Calculated properties

## monoclinic Ga₂O₃, Ti(Ga)-Si(Ga) associate, charge +1, spin 1/2, on the Ga site with 4 O at a mean 1.84 Å and the Ga site with 6 O at a mean 2.00 Å, about Cs symmetry, nucleus: O with 2 Ga at 1.85 Å and 1 Ti at 1.96 Å, 1.96 Å from the atom with the most spin
r²SCAN on HSE06 geometries results
nuclear quadrupole coupling constant of ¹⁷O: 4.93 MHz
N↑ − N↓ in the atom's Voronoi cell: -0.007 electrons

## alpha-Al2O3 (R-3c), C on Al's site next to Mg on Al's site, charge -1, spin 1/2, about C1 symmetry, nucleus: O with 1 C at 1.37 Å, 1 Mg at 2.01 Å and 2 Al at 2.08 to 2.12 Å, 1.37 Å from the atom with the most spin
r²SCAN on HSE06 geometries results
nuclear quadrupole coupling constant of ¹⁷O: -9.48 MHz
N↑ − N↓ in the atom's Voronoi cell: 0.059 electrons

## baddeleyite-type HfO₂, Y(Hf)-F(O) associate, charge +1, spin 1/2, on the O site with 3 Hf at a mean 2.08 Å, about C1 symmetry, nucleus: O with 3 Hf at 2.04 to 2.16 Å, 2.83 Å from the atom with the most spin
PBEsol on HSE06 geometries results
remark: the sign means little, as η is near 1
nuclear quadrupole coupling constant of ¹⁷O: -0.98 MHz

## rutile GeO2 (P42/mnm), vanadium (V, which isn't a vacancy) on Ge's site, charge 0, spin 1/2, about D2h symmetry, nucleus: O with 3 Ge at 1.88 to 1.91 Å, 3.34 Å from the atom with the most spin, mean of 4 alike
r²SCAN on HSE06 geometries results
nuclear quadrupole coupling constant of ¹⁷O: 7.85 MHz
N↑ − N↓ in the atom's Voronoi cell: 0.001 electrons

## monoclinic ZrO2 (P21/c), Ti on Zr's site next to a vacancy of O, charge -1, spin 1/2, on the O site with 3 Zr at a mean 2.09 Å, about C1 symmetry, nucleus: O with 2 Zr at 2.03 to 2.05 Å and 1 Ti at 2.06 Å, 2.06 Å from the atom with the most spin
r²SCAN on HSE06 geometries results
nuclear quadrupole coupling constant of ¹⁷O: 0.48 MHz
N↑ − N↓ in the atom's Voronoi cell: 0.006 electrons

## zircon-type HfSiO₄, Ti(Hf)-F(O) associate, charge 0, spin 1/2, about Cs symmetry, nucleus: O with 1 Si at 1.62 Å, 1 Ti at 2.01 Å and 1 Hf at 2.21 Å, 2.01 Å from the atom with the most spin
DD-PBE0 on HSE06 geometries results
remark: the sign means little, as η is near 1
nuclear quadrupole coupling constant of ¹⁷O: -2.51 MHz

## ordered Hf₀.₅Zr₀.₅O₂ (Pc), Y(Zr)-W(Hf) associate, polar orthorhombic phase, Hf and Zr in alternate (001) planes, charge -1, spin 1, about C1 symmetry, nucleus: O with 1 W at 2.10 Å, 2 Zr at 2.15 to 2.30 Å and 1 Hf at 2.22 Å, 2.1 Å from the atom with the most spin
DD-PBE0 on HSE06 geometries results
remark: the sign means little, as η is near 1
nuclear quadrupole coupling constant of ¹⁷O: -1.48 MHz

## C-type Y₂O₃, Hᵢ-Zr(Y) associate, charge -1, spin 1/2, on the Y site with 6 O at a mean 2.28 Å, about C1 symmetry, nucleus: O with 1 Zr at 2.18 Å and 3 Y at 2.25 to 2.30 Å, 2.18 Å from the atom with the most spin
r²SCAN on HSE06 geometries results
nuclear quadrupole coupling constant of ¹⁷O: -1.19 MHz
N↑ − N↓ in the atom's Voronoi cell: 0.060 electrons